## Zr2TaNbSi4 [P2/m]
optB88-vdW results
average DOS within approximately ±0.2 eV of the Fermi level: 0.598 states/eV per atom